| Crystal | System | Functional | Remark | Result |
|---|---|---|---|---|
| gaseous Hf(OMe)2 | name: dimethoxohafnium | binary-encounter-Bethe (BEB) theory on Hartree-Fock orbitals with an ωB97M-V threshold | not checked against measurements; Hartree-Fock's electronic state may differ from DFT's | ⟨σ_ion v⟩ for Maxwellian electrons at kT_e = 2 eV 1.7e-15 m³/s; ⟨σ_ion v⟩ for Maxwellian electrons at kT_e = 3 eV 7.4e-15 m³/s; ⟨σ_ion v⟩ for Maxwellian electrons at kT_e = 5 eV 3e-14 m³/s; ⟨σ_ion v⟩ for Maxwellian electrons at kT_e = 10 eV 1.1e-13 m³/s |
| TiN(111) capped by 1 ML O in the next-layer N positions, with one in three O bearing H | reaction OH* + H2 → H* + H2O, lateral cell area: 0.93 nm² | rev-vdW-DF2//r2SCAN+rVV10 | not checked against measurements | reaction energy before product desorption, relative to the separated reactants 0.94 eV; E(separated products) − E(separated reactants) 1.53 eV; energy required to desorb the gaseous product 0.59 eV |
| Al(CH2CHCH2)(ads) → Al(ads) + CH2CHCH2(ads) on CoAl(110) with mixed Al/Co termination | - | r2SCAN+rVV10//rev-vdW-DF2 | the same calculation in rev-vdW-DF2 missed its lab check; the slab's lower magnetic state isn't used | activation barrier relative to the adsorbed reactant 1.11 eV |
| gas-phase dissociation AlMe(nPr) → AlMe + nPr | - | CCSD(T)//ωB97X-D3(BJ) | not checked against measurements | bond cleavage energy at 0 K 1.62 eV |